Simulation summary

PW91 predicts that MgNiO₂ (R-3m) ((0001) in-plane biaxial strain of -2.4%) has a magnetic moment of 0.00 Bohr magnetons per atom.
PBE+U predicts that La₃V₅SiO₁₄ (P1) has a magnetic moment of 0.43 Bohr magnetons per atom.
DFT (PBE) gives FeCo₂Pd (Pmm2) a magnetic moment of 1.59 Bohr magnetons per atom.
revPBE gives FeCr₂CSn (P4/mmm) a magnetic moment of 0.78 Bohr magnetons per atom.
DFT (PBEsol) gives Mn₂Fe₃ (Fmmm) (biaxially strained by -3.6% in the (001) plane, cell otherwise fixed) a magnetic moment of 1.44 Bohr magnetons per atom.
DFT (PBEsol) predicts that Co6Cu (R-3m) has a magnetic moment of 1.36 Bohr magnetons per atom.
r2SCAN meta-GGA predicts that WCrO₆ (P4/mmm) ((001) in-plane biaxial strain of -3%) has a magnetic moment of 0.02 Bohr magnetons per atom.
DFT (PBEsol) gives CaCu5-type LaCo₅ (P6/mmm) a magnetic moment of 1.11 Bohr magnetons per atom. In experiments on it, the saturation moment per atom is 1.18 μB (CaCu5 type).
DFT (PBEsol) gives HfTi₂WO₈ (Imm2) a magnetic moment of 0.13 Bohr magnetons per atom.
r2SCAN meta-GGA predicts that LiVH₄ (I4₁md) (remark: not the ground state) has a magnetic moment of 0.33 Bohr magnetons per atom.
HSE06 hybrid DFT gives Cu2CoSiS4 (I-42m) (at 10 GPa) a magnetic moment of 0.00 Bohr magnetons per atom.
DFT (PBE) predicts that KTiHf₂O₆ (C2/m) has a magnetic moment of 0.10 Bohr magnetons per atom.
DFT-LDA gives VFeP₂S₆ (C2) ((001) in-plane biaxial strain of -1%) a magnetic moment of 0.10 Bohr magnetons per atom.
DFT-LDA predicts that Ni (ferromagnetic configuration) has a magnetic moment of 0.57 Bohr magnetons per atom. In experiments on Ni (Fm-3m), the saturation moment per atom is 0.604 μB (extrapolated to 0 K).
PBE+U predicts that BaGd₂MnO₅ (P4/mbm) has a magnetic moment of 0.00 Bohr magnetons per atom.
DFT (PBE) gives VNiSi (F-43m) (shear strain of +1.12% between the [001] and [110] directions) a magnetic moment of 0.31 Bohr magnetons per atom.
revTPSS gives PbFe2HfO6 (R32) a magnetic moment of 0.60 Bohr magnetons per atom.
RPBE gives Mn₃Ni₂AgP₃ (Amm2) ((001) in-plane biaxial strain of +0.8%) a magnetic moment of 0.76 Bohr magnetons per atom.
DFT (PBEsol) gives Ti₃Co₃Si₂Ge (P-6) a magnetic moment of 0.00 Bohr magnetons per atom.
DFT (PBE) gives TiZr2Al (R-3m) (-0.8% uniaxial strain along [11-20]) a magnetic moment of 0.00 Bohr magnetons per atom.
TPSS predicts that MnTe (P63/mmc) (-2% uniaxial strain along [11-20]) (remark: not the ground state) has a magnetic moment of 1.93 Bohr magnetons per atom.
DFT (PBE) predicts that HfCr2N3 (I4/mmm) has a magnetic moment of 0.90 Bohr magnetons per atom.
DFT (PBE) gives Ni₃Si (Pm-3m) (using the Ni₃Ge cell parameters) a magnetic moment of 0.00 Bohr magnetons per atom.
HSE06 hybrid DFT predicts that EuCdSTe (R3m) has a magnetic moment of 1.75 Bohr magnetons per atom.
LDA (VWN)+U gives CdCl2-type NiCl₂ a magnetic moment of 0.67 Bohr magnetons per atom.
DFT (PBE) gives CoIr3 (Pmmm) a magnetic moment of 0.32 Bohr magnetons per atom.
r2SCAN meta-GGA gives Hf₃CrN₄ (Pm-3m) (using the Hf₃TiN₄ cell parameters) a magnetic moment of 0.45 Bohr magnetons per atom.
DFT (PBEsol) predicts that HgMn5Se2Te4 (P3m1) has a magnetic moment of 2.05 Bohr magnetons per atom.
r2SCAN meta-GGA gives AuFeOS (R3m) ((0001) in-plane biaxial strain of -1.2%) a magnetic moment of 0.54 Bohr magnetons per atom.
DFT-LDA predicts that CoI₂ (P-3m1) has a magnetic moment of 0.33 Bohr magnetons per atom.
revPBE predicts that GeTi2VO8 (Cmm2) has a magnetic moment of 0.08 Bohr magnetons per atom.
PBE+U gives colquiriite-type LiCaCrF₆ (shear strain of +6.75% between the [1-100] and [0001] directions) a magnetic moment of 0.33 Bohr magnetons per atom.